First-principles data

| Formula | Theory | Remark | Result |
|---|---|---|---|
| reaction MoH2(EtCp)2* → MoH(EtCp)2* + H* on Mo(110) | harmonic transition-state theory on rev-vdW-DF2 | this method missed its lab check on barriers; it probably has a faster way to split | 200 °C forward rate constant, log10(k/s⁻¹) 12.0; 300 °C forward rate constant, log10(k/s⁻¹) 12.3; 400 °C forward rate constant, log10(k/s⁻¹) 12.4; log₁₀(k_−1/s⁻¹), reverse step, per site with θ = 1 for each reacting adsorbate, T = 300 °C 10.1; log10 of the probability of reaction per surface impingement from the gas at 300 °C 0.0 |
| the reaction CHCHCCH* → CHCCHC* + H* on Ru(10-11) | harmonic transition-state theory on rev-vdW-DF2 | this method missed its lab check on barriers | 200 °C forward rate constant, log10(k/s⁻¹) 9.0; 300 °C forward rate constant, log10(k/s⁻¹) 9.7; 400 °C forward rate constant, log10(k/s⁻¹) 10.2; log₁₀(k_−1/s⁻¹), reverse step, per site with θ = 1 for each reacting adsorbate, T = 300 °C 6.0 |